Formula & Symmetry & Method & Remark & Result \\
\hline
amorphous W59Y41 (at.%) & - & DFT (r2SCAN) & a learned potential made the glass & elastic modulus 71.024 GPa \\
amorphous W65Si35 (at.%) & - & DFT (r2SCAN) & a learned potential made the glass & elastic modulus 206.040 GPa \\
tetragonal NiLaGeN & P4/nmm, no. 129 & DFT (r2SCAN) & - & Young's modulus E 180 GPa \\
amorphous Cu70Zr18Si12 (at.%) & - & DFT (r2SCAN) & a learned potential made the glass; the density missed its lab check & elastic modulus 97.036 GPa; mean coordination by solid-angle shells 11.963; mean bond length by solid-angle shells 2.671 Å \\
amorphous Cu59Pd13Zr7B21 (at.%) & - & DFT (r2SCAN) & a learned potential made the glass; the density missed its lab check & elastic modulus 99.291 GPa; mean coordination by solid-angle shells 11.707; mean bond length by solid-angle shells 2.528 Å \\
amorphous Co35Fe27Si14B24 (at.%) & - & DFT (r2SCAN) & a learned potential made the glass & elastic modulus 182.940 GPa \\
amorphous Co90B10 & - & DFT (r2SCAN) & a learned potential made the glass & elastic modulus 142.477 GPa \\
amorphous Mg60Ni21Al19 & - & DFT (r2SCAN) & a learned potential made the glass & elastic modulus 60.703 GPa \\